First-principles data

compound, system, method, remark, "ν_imag of B, frozen host, lowest of three modes [cm^-1]", "B vibrational frequency (host atoms fixed, middle of three modes) [cm^-1]", highest of the three normal-mode frequencies of boron in a rigid host [cm^-1]
an extra B atom in amorphous WSi2, "in one cell, at the highest saddle of the easiest endless path, with nearby atoms Si 1.96, Si 2.03, W 2.16, W 2.28, W 2.50 Å away", DFT-r2SCAN, a learned potential made the glass, 177, 548, 755